Calculations on Ge vacancy in Ge2TeSe (space group R3m) (site 3a at 0 0 0.17) with r2SCAN+rVV10 with HSE06 band edges yield an acceptor ionization energy (0/-) of 0.01 eV, a transition level ε(0/-) measured down from the CBM of 0.44 eV, a transition level ε(-/2-) measured from the VBM of 0.04 eV and a transition level ε(-/2-) measured down from the CBM of 0.41 eV.
Calculations on F on Se's site in CsErZnSe3 (space group Cmcm) (site 8f at 0 0.38 0.56) with HSE06 (remark: 4f levels left out) yield a transition level ε(+/-) measured from the VBM of 2.24 eV and a transition level ε(+/-) measured down from the CBM of 0.81 eV.
Calculations on nitrogen replacing oxygen in ordered Ba1.5Sr0.5ZnWO6 (space group R3m) (Wyckoff position 9b at (0.17, 0.83, 0.08)) with r2SCAN with HSE06 band edges yield a PL band width W(300 K) for electron capture by the 0 state of 0.75 eV.
Calculations on the (0001) ordered InTe0.5Se0.5 surface (space group P-6m2) (top layer Te, then In, from the bulk band edges) with HSE06 yield an E_vac − E_CBM of 4.58 eV.
Calculations on the (001) NiNb4P surface (space group P4/mcc) (top layer a half layer of NiP, then 4 Nb) with r2SCAN yield a surface formation energy of 2.45 J m-2.
With r2SCAN, we obtain for the (20-1) surface of NiV4S8 (space group C2/m) (ending in half a plane of Ni over S, 2 S, S and V) a WF of 5.39 eV.
Calculations on hydrogen in an interstitial position in In2BaO4 (space group P21/m) with HSE06 (remark: further charges may be stable) yield a transition level ε(+/-) measured from the VBM of 3.58 eV and a transition level ε(+/-) measured down from the CBM of 0.12 eV.
With r2SCAN, we obtain for aluminum replacing hafnium neighboring titanium replacing hafnium in polar orthorhombic HfO2 (space group Pca21) (remark: Al_Hf–Ti_Hf(-8) may not be converged; some electrons of Al_Hf–Ti_Hf(-8) may be the host's own) a transition level ε(3-/8-) measured from the VBM of 5.12 eV.
Calculations on lithium replacing calcium in Hf2Al2Ca2O9 (space group Pbcn) with r2SCAN with HSE06 band edges (remark: further charges may be stable) yield a number of unpaired electrons in the 0 charge state of 1 and a number of unpaired electrons in the -1 charge state of 0.00.
Calculations on the (100) InCo2Tb surface (space group Pmma) (top layer TbCoIn, then Co) with r2SCAN yield a WF of 3.69 eV.
Calculations on the (11-20) 4H-AlN surface (top layer AlN, then AlN, from the bulk band edges) with HSE06 yield an ionization energy of 6.80 eV.
With r2SCAN, we obtain for the (12-32) VCr3AlS8 surface (space group R3m) (top layer S, then CrS (out of Cr2S3), VS2 (out of CrVS4) and Al and, on the other side, top layer CrS2 (out of CrVS4), then CrS2 (out of Cr2S3) and Al) a γ_avg of 0.65 J m-2 and a mean tensile surface stress averaged over in-plane directions of 0.5 N/m.
Calculations on paired La-on-Ni and Ni-on-La antisites in Ni2LaP2 (space group I4/mmm) (charge: 0) with r2SCAN (remark: ends as another defect, in which an exchanged atom lies far from the site that it was given) yield an E_f (close antisite pair) of 4.83 eV.
With r2SCAN, we obtain for the (010) MoBaO4 surface (space group C2/m) (top layer 2 O (out of MoO2), then Mo (out of MoO2) and Ba) a Δz of surface O (positive away from the slab center) of 0.12 angstrom.
With r2SCAN+rVV10 with HSE06 band edges, we obtain for a missing silicon atom in GaSr2SiP (space group P21/m) (at the chemical potential limit most favorable to the defect) (remark: further charges may be stable) a midgap formation energy of 1.58 eV.
Calculations on the (110) surface of Ca2Ta2O7 (space group C2/m) (ending in O over O and Ca, from the bulk band edges) with r2SCAN yield an ionization energy of 7.46 eV.
Calculations on aluminum replacing zinc in GaZnLa3Se7 (space group P63) (at the chemical potential limit most favorable to the defect) with r2SCAN+rVV10 with HSE06 band edges yield a defect formation energy of the +1 charge state for E_F at the valence band edge of -0.29 eV, a defect formation energy of the 0 charge state for E_F at the valence band edge of 0.92 eV and a defect formation energy of the -1 charge state for E_F at the valence band edge of 2.61 eV.
With HSE06, we obtain for phosphorus replacing silicon neighboring a missing silicon atom in hafnon (HfSiO4) (remark: P_Si–v_Si(+1) can rearrange into a lower defect; P_Si–v_Si can rearrange into a lower defect; v_Si(0) can rearrange into a lower defect; v_Si can rearrange into a lower defect) an E_bind ((P_Si-V_Si)^{+} from P_Si^{+} + V_Si^{0}, positive = bound) of 0.11 eV.
Calculations on N on S's site in defect chalcopyrite ZnGa2S4 (space group I-4) (in the growth that favours it most) with r2SCAN with HSE06 band edges yield a defect formation energy of the +3 charge state for E_F at the valence band edge of 2.42 eV, a defect formation energy of the +2 charge state for E_F at the valence band edge of 2.15 eV, a defect formation energy of the 0 charge state for E_F at the valence band edge of 2.47 eV and a defect formation energy of the -1 charge state for E_F at the valence band edge of 3.85 eV.
With r2SCAN with HSE06 band edges, we obtain for cobalt in an interstitial position in ZrO2 (space group Pca21) (remark: further charges may be stable) a transition level ε(4+/3+) measured from the VBM of 0.54 eV, a transition level ε(4+/3+) measured down from the CBM of 4.96 eV, a transition level ε(3+/2+) measured from the VBM of 1.95 eV, a transition level ε(3+/2+) measured down from the CBM of 3.55 eV, a transition level ε(2+/+) measured from the VBM of 2.59 eV and a transition level ε(2+/+) measured down from the CBM of 2.91 eV.
With r2SCAN+rVV10, we obtain for the (001) surface of HgZnTe2 (space group I-42d) (ending in Hg (out of HgZn) over 2 Te, from the bulk band edges) an E_vac − E_CBM of 4.40 eV.
Calculations on interstitial Fe in ZnTe (space group F-43m) (in the growth that favours it most) with r2SCAN+rVV10 with HSE06 band edges yield a defect formation energy of the +2 charge state for E_F at the valence band edge of 1.17 eV, a defect formation energy of the +1 charge state for E_F at the valence band edge of 1.32 eV, a defect formation energy of the 0 charge state for E_F at the valence band edge of 3.03 eV, a defect formation energy of the -1 charge state for E_F at the valence band edge of 5.08 eV and a defect formation energy of the -2 charge state for E_F at the valence band edge of 7.89 eV.
With r2SCAN with HSE06 band edges, we obtain for S on P's site in Ag3P11 (space group Cm) (site 2a at 0.81 0 0.04) a number of unpaired electrons in the +1 charge state of 0.00, a number of unpaired electrons in the 0 charge state of 1 and a number of unpaired electrons in the -1 charge state of 0.00.
Calculations on the (11-1) NiP2O6 surface (space group C2/c) (top layer O, then Ni (out of NiO), O, PO, O, O, O, PO, P (out of PO) and O, from the bulk band edges) with HSE06 yield an ionization energy of 9.85 eV.